We ran r2SCAN on Fe3CoSi2 (P-3m1) and found that its mass per unit volume is 7.40 g/cm³, its decomposition energy (negative if stable) is 34 meV atom⁻¹, its cohesive energy of the solid is 4.95 eV/atom and its N(EF) is 0.47 per eV per atom.

When WLa3N5 (I4/mcm) is calculated with r2SCAN, the formation energy per atom is -1.4 eV/atom.

When Ni2NbSi2 (I4/mmm) is calculated with r2SCAN, the mismatch between the occupied Ni d states and those of Pd is 0.23 eV.

We ran r2SCAN on TiTe (titanium monotelluride) (P4/nmm) and found that its mass per unit volume is 4.77 g/cm³, its decomposition energy (negative if stable) is 194 meV atom⁻¹, its cohesive energy of the solid is 4.10 eV/atom and its N(EF) is 0.25 per eV per atom.